DFT results

* Na3PaSn2S6 in C2/m: r²SCAN energy above the ground-state hull 19 meV atom⁻¹, E_coh 4.10 eV per atom, density ρ 4.24 g/cm³, E_form (SOC) -1.277 eV per atom
* NbPd2Ge3 in #26: r²SCAN ρ × λ (worst axis) 43.8 ×10⁻¹⁶ Ω m²
* WPt in #38: r²SCAN average volume per atom 15.3 Å³ per atom
* K3Ca2WO6 in #12: r²SCAN+U average Bader charge of K 0.81 e, average Bader charge of Ca 1.55 e, average Bader charge of W 2.79 e, average Bader charge of O -1.39 e
* BaAg2SiSe3S in #8: HSE calculated Eg (direct) 2.02 eV, calculated Eg (with SOC) 1.40 eV
* Ba3Sr4(BO3)3F5 in #186: HSE calculated band gap Eg 6.19 eV
* LiGa(NH2)4 in #4: r²SCAN+rVV10 number of 4s electrons per gallium atom in filled states 0.8, occupied Ga 4s band center relative to the valence band maximum -7.24 eV, number of 4p electrons per gallium atom in filled states 1.0, occupied Ga 4p band center relative to the valence band maximum -3.06 eV, number of 2p electrons per nitrogen atom in filled states 4.4, occupied N 2p band center relative to the valence band maximum -3.20 eV
* BaCaCo2F8 in #2: r²SCAN+U Néel temperature 5.7 K, magnetic ordering temperature in the mean-field approximation 22 K, paramagnetic Curie–Weiss temperature -23 K, energy span of the magnon dispersion 3.9 meV, maximum magnon velocity 2.2 km s⁻¹, slowest magnon speed 0.31 km s⁻¹
* BaYAgTeSe2 in #63: r²SCAN+rVV10 electron density-of-states effective mass 0.98 m0, effective conduction band density of states (300 K) 2.4e+19 cm^-3, energy separation between the two lowest conduction bands 0.22 eV, mh* 0.53 m0, m*_DOS,h 0.72 m0, effective density of states in the valence band at room temperature 1.5e+19 cm^-3
* Sc6RhGa5 in Cmmm: r²SCAN interband ε2 averaged over 800–2500 nm 39
* NiAuIn2 in #44: r²SCAN Ni 3d projected DOS at the Fermi level (states/eV per Ni atom) 0.57, Au 5d projected DOS at the Fermi level (states/eV per Au atom) 0.078, In 5s projected DOS at the Fermi level (states/eV per In atom) 0.076, In 5p projected DOS at the Fermi level (states/eV per In atom) 0.35
* Ba12Pt2Ag5 in #12: r²SCAN DOS at the Fermi level (SOC included) 0.68 per eV per atom
* Ni7InGe2 in #139: r²SCAN interband imaginary permittivity ε″ at 0.5 eV 102, interband imaginary permittivity ε″ at 0.75 eV 59, interband imaginary permittivity ε″ at 1 eV 49, interband imaginary permittivity ε″ at 1.25 eV 35, interband imaginary permittivity ε″ at 1.5 eV 26, interband imaginary permittivity ε″ at 2 eV 16
* C13H21BrMgO in #2: r²SCAN+rVV10 electron density-of-states effective mass 5.5 m0, effective conduction band density of states (300 K) 3.2e+20 cm^-3, energy separation between the two lowest conduction bands 0.01 eV, mh* 11 m0, m*_DOS,h 12 m0, effective density of states in the valence band at room temperature 1e+21 cm^-3
* MnAu8Zn5 in #82: r²SCAN heat of formation -0.14 eV per atom
* RbLiNpSe3 in #63: r²SCAN+rVV10 CBM effective mass 4.10 m0
* Tl2NpPuS4 in P2/m: r²SCAN+rVV10 net magnetic moment μ 0.00 μB per atom
* Ba3Ta2S7 in #139: r²SCAN+rVV10 volume-normalized absorption cross section of a small nanosphere in water (400–700 nm) 5.7 μm²/μm³, volume-normalized absorption cross section of a small nanosphere in water (700–1350 nm) 19 μm²/μm³
* Ba2AgZn2Al in #72: r²SCAN Ba 5d projected DOS at the Fermi level (states/eV per Ba atom) 0.85, Ag 4d projected DOS at the Fermi level (states/eV per Ag atom) 0.038, Zn 3d projected DOS at the Fermi level (states/eV per Zn atom) 0.008, Al 3p projected DOS at the Fermi level (states/eV per Al atom) 0.59
* Zr6Rh2N in #12: r²SCAN calculated band gap Eg 0.00 eV
* La5SnSi2 in #140: r²SCAN (remark: metallic, and in good metals electrons carry most of the heat) K/μ 2.06, longitudinal wave speed cL 3.70 km s⁻¹, transverse sound velocity 2.01 km s⁻¹, average acoustic velocity 2.24 km s⁻¹, T_Debye 214 K, minimum phonon thermal conductivity 0.44 W m-1 K-1
* C10H16CuIN4S2 in #15: r²SCAN+rVV10 average Bader charge of N -1.32 e, average Bader charge of H 0.09 e, average Bader charge of Cu 0.42 e, average Bader charge of C 0.43 e, average Bader charge of S -0.11 e, average Bader charge of I -0.61 e
* Y8FeAg2 in #12: r²SCAN minimum Y–Ag interatomic distance 2.88 Å, minimum Y–Fe interatomic distance 2.95 Å
* ordered Sr0.8Ca0.2H2 in #166: r²SCAN heat of formation -0.63 eV per atom